Simulation summary

Q: What does r2SCAN give for the sodium barium copper sulfide NaBa2Cu3S5 (C2/m)?
A: The theoretical smallest direct gap is 1.02 eV.

Q: What does r²SCAN+U shifted to the HSE06 gap give for FeTi3V2(PO4)6 (R3)?
A: The refractive index at 589 nm (E ⊥ c) is 1.84 and the real part of the refractive index for E ∥ c at 589 nm is 1.48.